DFT results

HgGaCl4 (space group P-1) by HSE06+D3(BJ) -> computed band gap Eg 3.70 eV
Co2PdSe4 (space group P1), Cm ordering by HSEsol -> computed band gap Eg 0.00 eV
InAl2BSb4 (space group P-4m2), on the lattice of InGa2BSb4 by HSE06 -> computed band gap Eg 0.45 eV
TiRuNi3Al3 (space group Amm2), uniaxial strain ∥ [100]: +0.8% by PBEsol -> computed band gap Eg 0.00 eV
CrAsSe4 (space group C2/m), collinear up-up-down state by LDA -> computed band gap Eg 0.00 eV
NaTaI6 (space group C2/m), (010) in-plane biaxial strain of +1% by r2SCANh -> computed band gap Eg 1.80 eV
3R-tantalum carbosulfide, (0001) in-plane biaxial strain of +1% by rVV10 -> computed band gap Eg 0.00 eV
carbon dioxide (CO2) (space group P4_2/mnm), at p = 4 GPa by r2SCAN+rVV10 -> computed band gap Eg 7.13 eV